First-principles data

- (010)-oriented ZrHfN surface [Cmmm, #65], 11.5 Å film: PBE avg. NN distance r_NN 2.227 Å, distance between the top and bottom atomic planes of the slab 10.50 Å, min. internuclear distance 2.189 Å
- (11-20)-oriented VScC₂ surface [R-3m, #166], 4.6 Å film: PBE avg. NN distance r_NN 2.053 Å, distance between the top and bottom atomic planes of the slab 3.181 Å, min. internuclear distance 1.965 Å
- (001)-oriented NbTi₂CN₂ surface [Immm, #71], 4.6 Å film: PBEsol avg. NN distance r_NN 2.086 Å, distance between the top and bottom atomic planes of the slab 3.009 Å, min. internuclear distance 2.038 Å
- (010)-oriented ZrHfC₂ surface [Pmmn, #59], 4.6 Å film: PBEsol avg. NN distance r_NN 2.198 Å, distance between the top and bottom atomic planes of the slab 2.234 Å, min. internuclear distance 2.193 Å
- (110)-oriented B1 strontium sulphide surface, 8.6 Å film: PBE avg. NN distance r_NN 2.895 Å, distance between the top and bottom atomic planes of the slab 6.349 Å, min. internuclear distance 2.878 Å
- (110)-oriented NiPtSi surface [F-43m, #216], 3.9 Å film: PBE avg. NN distance r_NN 2.372 Å, distance between the top and bottom atomic planes of the slab 1.996 Å, min. internuclear distance 2.362 Å
- (110)-oriented Ru₂CrLi surface [Fm-3m, #225], 4.1 Å film: PBE (remark: doubtful) avg. NN distance r_NN 2.353 Å, distance between the top and bottom atomic planes of the slab 3.527 Å, min. internuclear distance 2.232 Å
- (11-20)-oriented Ni₂AsSb surface [P-6m2, #187], 3.8 Å film: PBEsol avg. NN distance r_NN 2.340 Å, distance between the top and bottom atomic planes of the slab 2.727 Å, min. internuclear distance 2.293 Å
- ScAlN2 [P3m1], (11-20) surface, 5.0 Å film: PBE avg. NN distance r_NN 1.901 Å, distance between the top and bottom atomic planes of the slab 3.479 Å, min. internuclear distance 1.822 Å
- (11-20)-oriented Cd₂BaCTe surface [P3m1, #156], 4.4 Å film: PBE avg. NN distance r_NN 2.512 Å, distance between the top and bottom atomic planes of the slab 2.650 Å, min. internuclear distance 2.211 Å
- (11-20)-oriented WLa₂O₆ surface [R-3, #148], 12.8 Å film: PBE avg. NN distance r_NN 2.013 Å, distance between the top and bottom atomic planes of the slab 12.27 Å, min. internuclear distance 1.832 Å
- (110)-oriented CoVSi surface [F-43m, #216], 5.7 Å film: r2SCAN avg. NN distance r_NN 2.259 Å, distance between the top and bottom atomic planes of the slab 3.727 Å, min. internuclear distance 2.238 Å